DFT results

formula & case & method & remark & quadrupole coupling C_Q of ⁷¹Ga [MHz] \\
\hline
amorphous In-Ga oxide (In:Ga = 1:5) & Ga atom (bonded to 5 O; 3.81 Å from the defect) at interstitial H (charge -1; as H on metal; nearest metals Ga at 1.5 Å, Ga at 2.7 Å, Ga at 2.8 Å, Ga at 2.9 Å and Ga at 3.1 Å) & LAK on r2SCAN geometries & such values missed their lab check; a learned potential made the glass; usually not the lowest form at this charge; the sign means little, as η is near 1 & -10.9 \\